Simulation summary

Within r²SCAN+rVV10, hydroxylated β-Ga2O3(010), with 5.8 terminal OH and 5.8 bridging OH per nm², after replacing 11.6 OH per nm² by Br (1.37 nm² cell) (remark: a rebuilt layer, which a real surface needn't reach) is found to have a mean Bader charge before the modification (surface Ga bonded to 1 Br of the added atoms) of 1.98 e, a mean Bader charge after the modification (surface Ga bonded to 1 Br of the added atoms) of 1.89 e, a mean length of the intact back bonds to O before the modification (surface Ga bonded to 1 Br of the added atoms) of 1.896 Å and a mean length of the intact back bonds to O after the modification (surface Ga bonded to 1 Br of the added atoms) of 1.884 Å.
gaseous WCl5(SMe2) (name: pentachloro(dimethyl sulfide)tungsten) was studied in ωB97M-V//ωB97X-D3(BJ), where its W 5d share of the extra electron's orbital in the relaxed anion equals 67 %, its Cl 3p share of the extra electron's orbital in the relaxed anion equals 28 % and its root-mean-square radius of the extra electron's orbital in the relaxed anion equals 1.8 Å.
Within one-shot HSE06 on r²SCAN+rVV10 orbitals and geometries, a vacuum-separated ZrO2 (011) slab containing 8 cation planes and constructed from the non-centrosymmetric orthorhombic structure (space group Pca2_1) (polar axis along c, 1 × (O → 2 F) per face per 38 Å² cell, face polarity as cut) (remark: not checked against measurements; the film left that phase as it relaxed, and what it became depends on the search; the k-mesh can miss a band edge) is found to have an ionisation energy (polarization's positive face) of 8.54 eV, an ionisation energy (polarization's negative face) of 8.65 eV, an electron affinity (polarization's positive face) of 3.06 eV, an electron affinity (polarization's negative face) of 3.16 eV and a computed band gap (counting any surface states) of 5.49 eV.
Within PBEsol, O atoms dispersed at random in the lattice interstices of cubic IrAl [Pm-3m] (defect-to-lattice-site ratio 2.8:100) is found to have a density of states at the Fermi level of 0.24 states/(eV atom).
Within PBEsol, CaTiO3 perovskite (1 Ti_Ca + 1 Ca vacancy per 8 f.u.) (lowest arrangement found, stress-free, space group Pmm2, pseudocubic axes a ≤ b ≤ c) (remark: not checked against measurements) is found to have a lattice constant a of 3.739 Å, a lattice constant b of 3.765 Å, a lattice constant c of 3.865 Å, a volume per formula unit of 54.42 Å³ and a mean bond angle at the anions that join octahedra of 149.5 degrees.
Within transition-state theory on r²SCAN+rVV10, the reaction B-O + NH3 → B-NH2 + H-O of one molecule with one B-O bond in borosilicate glass with four B to 15 Si (modelled as Si30B8O72) (at one 1.36 Å bond picked for a low transition state, with the attacked B bonded to 3 O, and the leaving O to 1 B and 1 Si at an angle of 141° to the bond) (remark: not checked against measurements; the glass is a bond-switching model; no tunnelling or back reaction) is found to have a log10 of the prefactor in s⁻¹ (including the zero-point term, 25 °C) of 14.7, a log10 of the rate constant in s⁻¹ (once the molecule is beside the bond, 400 °C) of 3.6, a log10 of the rate per bond in s⁻¹ (in equilibrium with the gas at 1 bar, 400 °C) of 2.4, a log10 of the prefactor in s⁻¹ (including the zero-point term, 400 °C) of 13.7, a log10 of the rate constant in s⁻¹ (once the molecule is beside the bond, 900 °C) of 7.6 and a log10 of the rate per bond in s⁻¹ (in equilibrium with the gas at 1 bar, 900 °C) of 3.6.
Within optB88-vdW//r²SCAN+rVV10, the reaction [C5H7O2]* + Hf(NMe2)4 → NMe2* + [C5H7O2]Hf(NMe2)3* (Hf(NMe2)4 = tetrakis(dimethylamido)hafnium) at a full inhibitor layer of acetylacetone (enol) (bound by Hacac + OH* → C5H7O2* + H2O; 4.1 per nm²), less one molecule per cell, on amorphous MoO3 with an OH density of 4.1 nm⁻², as a model of native Mo oxide (supercell area of 1.46 nm²) (remark: not checked against measurements; a product has no bond to the surface, and might desorb; one patch of a glass that a learned potential made; the inhibitor has turned some surface atoms into loose molecules, and may etch; the reference layer relaxed to a lower form) is found to have a reaction energy (from the separated reactants to the adsorbed products) of -1.58 eV.
A C atom (in C8H20HfO4; bonded to 2 H, O and C; C-O 1.45 Å, C-C 1.51 Å) of reacted Hf(OEt)4 (split into C6H15HfO3 (on O) and C2H5O (on Si)) on amorphous SiO2 with 4.1 OH per nm² (coverage 0.34 per nm²) was studied in PBEsol ΔSCF on r²SCAN+rVV10 geometries (remark: not checked against measurements; one small patch, and a learned potential made the glass; the surface is metastable, as it has a lower form; other products may be lower), where its core-level C 1s binding-energy shift (relative to C bonded to 2 H, O and C in gaseous Hf(OEt)4) equals 0.31 eV.
Br in place of one Si atom 4.5 Å below the Si-terminated hexagonal MoSi2(10-11) surface was studied in r²SCAN+rVV10 on rescaled rev-vdW-DF2 geometries (remark: the same calculation in rev-vdW-DF2 missed its lab check on pure metals), where its substitution energy (Br taken from gaseous HBr minus ½ H2, Si returned to solid Si) equals 4.56 eV.
Within r²SCAN+rVV10//rev-vdW-DF2, SiCl2SiCl3 adsorbed on Ni/Si-terminated NiSi(010) (axes b < a < c) (remark: the same calculation in rev-vdW-DF2 missed its lab check) is found to have a formation energy (against HCl(g), SiH4(g) and H2(g)) of -5.77 eV.
Within harmonic transition-state theory on optB88-vdW//rev-vdW-DF2, the H-transfer step from adsorbed CH3NH to the Cu(111) surface, CH3NH* → CH3N* + H* (remark: the same calculation in rev-vdW-DF2 missed its lab check on barriers) is found to have a log10 of the forward rate constant in s⁻¹ (200 °C) of 0.7, a log10 of the forward rate constant in s⁻¹ (300 °C) of 2.9, a log10 of the forward rate constant in s⁻¹ (400 °C) of 4.5 and a log10 of the backward rate constant in s⁻¹ (300 °C, per site at unit coverages) of 5.0.
Within r²SCAN+rVV10, the reaction MoCl5 → MoCl4* + Cl* at a full inhibitor layer of trichloro(propyl)silane (bound by Si(nPr)Cl3 → SiC3H7* + 3 Cl*; 2.0 per nm²), less one molecule per cell, on clean Mo(110) (supercell area of 1.54 nm²) (remark: an unconfirmed saddle; the inhibitors move aside, over an unknown barrier; the reference layer relaxed to a lower form) is found to have a Bader charge of the reacting Cl atom at the transition state of -0.60 e.
Within CCSD(T)//PBE0-D3(BJ), the gas-phase reaction SiH3(NHiPr) → SiH2 + iPrNH2 (remark: not checked against measurements) is found to have a reaction enthalpy at 298 K of 270.9 kJ/mol.
Pt adatom on a free-standing 1H-MoS2 monolayer containing a single top-layer S vacancy (at the transition state for crossing the sheet) was studied in r²SCAN+rVV10, where its deformation energy of the sheet equals 5.88 eV.
Within r2SCAN, Co migration by the vacancy mechanism in MoN [Pnma] (on Mo's site, paired with a vacancy of Mo, axes b < c < a) (remark: this method missed its lab check; the perfect host can distort, which makes this less sure) is found to have an activation energy of diffusion at a fixed vacancy concentration of 2.26 eV.
Within HSE06 on r²SCAN+rVV10 geometries, a free-standing (011) film of 8 cation layers cut from polar orthorhombic (Pca21) HfO2 (polar axis c, with 1 × (F⁻ added on the positive face and O replaced by F on the negative face) per 37 Å² cell) (remark: this method missed its lab check; the k-mesh can miss a band edge) is found to have an ionisation energy (from the bulk band edge, polarization's positive face) of 9.58 eV and an ionisation energy (from the bulk band edge, polarization's negative face) of 7.34 eV.